Q: What does PET-MAD-S 1.6 (machine-learned potential) give for TaV4W5 (P4/mmm, No. 123)?
A: The GH is 74.76 GPa, the VRH-averaged elastic modulus E is 200.2 GPa, the C11 is 323.0 GPa, the C12 is 154.3 GPa, the C13 is 148.3 GPa and the C33 is 316.8 GPa.

Q: What does PET-MAD-S 1.6 (machine-learned potential) give for YAu4Ag2 (I4/mmm)?
A: The GH is 25.30 GPa, the VRH-averaged elastic modulus E is 70.44 GPa, the C11 is 145.3 GPa, the C12 is 99.82 GPa, the C13 is 78.44 GPa and the C33 is 177.4 GPa.

Task: estimate the SevenNet-0 (machine-learned potential) result for Hf6Al2C (Fm-3m, No. 225).
Answer: GH 17.80 GPa, VRH-averaged elastic modulus E 50.69 GPa, VRH Poisson's ratio 0.424, longitudinal wave velocity of the polycrystalline aggregate 3.484 km/s, transverse acoustic velocity vT in polycrystalline form 1.263 km/s and θD from elastic constants 160.6 K

Task: estimate the MACE-MPA-0 (machine-learned potential) result for PuSb (Fm-3m).
Answer: GH 24.20 GPa, VRH-averaged elastic modulus E 62.10 GPa, C11 132.7 GPa, C12 5.19 GPa, C44 10.93 GPa and VRH Poisson's ratio 0.283

Task: estimate the PET-OMat-S (machine-learned potential) result for EuHg (Pm-3m).
Answer: GH 21.31 GPa, VRH-averaged elastic modulus E 53.16 GPa, VRH Poisson's ratio 0.247, longitudinal wave velocity of the polycrystalline aggregate 2.535 km/s, transverse acoustic velocity vT in polycrystalline form 1.468 km/s and θD from elastic constants 156.8 K

Task: estimate the PET-OMat-S (machine-learned potential) result for PrAuAl3 (I4mm, No. 107).
Answer: GH 43.83 GPa, VRH-averaged elastic modulus E 112.4 GPa, C11 133.7 GPa, C12 46.20 GPa, C13 70.63 GPa and C33 134.4 GPa

Task: estimate the PET-OMAD-S (machine-learned potential) result for Rh4InAl3 (P4/mmm, No. 123).
Answer: GH 76.20 GPa, VRH-averaged elastic modulus E 201.1 GPa, C11 297.6 GPa, C12 99.78 GPa, C13 161.6 GPa and C33 233.5 GPa

Task: estimate the GFN1-xTB (tight binding) result for Al4BP5 (I-4m2).
Answer: GH 41.42 GPa, VRH-averaged elastic modulus E 106.3 GPa, C11 143.2 GPa, C12 37.67 GPa, C13 61.22 GPa and C33 130.0 GPa

Task: estimate the rigid-ion Morse (force field) result for CaSc2SiO6 (Cc, No. 9).
Answer: GH 53.34 GPa, VRH-averaged elastic modulus E 136.5 GPa, VRH Poisson's ratio 0.280, longitudinal wave velocity of the polycrystalline aggregate 7.210 km/s, transverse acoustic velocity vT in polycrystalline form 3.987 km/s and θD from elastic constants 568.7 K

Q: What does MACE-MPA-0 (machine-learned potential) give for SrCoAl2 (Cmcm, No. 63)?
A: The GH is 37.06 GPa, the VRH-averaged elastic modulus E is 91.17 GPa, the VRH Poisson's ratio is 0.230, the longitudinal wave velocity of the polycrystalline aggregate is 5.130 km/s, the transverse acoustic velocity vT in polycrystalline form is 3.037 km/s and the θD from elastic constants is 364.7 K.

Task: estimate the rigid-ion Morse (force field) result for SnGeO4 (I41/amd, No. 141).
Answer: GH 58.93 GPa, VRH-averaged elastic modulus E 160.8 GPa, C11 293.8 GPa, C12 214.1 GPa, C13 124.3 GPa and C33 281.3 GPa

Q: What does MACE-MPA-0 (machine-learned potential) give for LaOs2Ge2 (I4/mmm, No. 139)?
A: The GH is 64.21 GPa, the VRH-averaged elastic modulus E is 163.2 GPa, the C11 is 200.0 GPa, the C12 is 67.32 GPa, the C13 is 93.39 GPa and the C33 is 162.8 GPa.